Computed values

| crystal | symmetry | system | method | surface formation energy [J/m²] |
|---|---|---|---|---|
| Eu2RuH6 | Fm-3m | (110) surface, 7.8 Å film | SevenNet-0 (machine-learned potential) | 0.4 |
| Sn4SbAs2 | I-42m | (101) surface, 5.2 Å film | DFT (PBEsol) | 0.5 |
| Fe2NiAs | I4/mmm | (100) surface, 5.2 Å film | r2SCAN meta-GGA | 1.7 |
| InGa2AlO6 | C2/c | (001) surface, 10.4 Å film | r2SCAN meta-GGA | 1.5 |
| monoclinic LaCN2F (110) | P2_1/m | 9.4 Å thick | r2SCAN+rVV10 | 0.7 |
| Hf2WSi2 | P4/mbm | (100) surface, 9.9 Å film | r2SCAN meta-GGA | 2.7 |
| hexagonal SnTaSe2 (11-20) | P6_3/mmc | 5.1 Å thick | r2SCAN meta-GGA | 0.9 |
| Ni3Fe | P63/mmc | (0001) surface, 8.0 Å film | r2SCAN+rVV10 | 2.5 |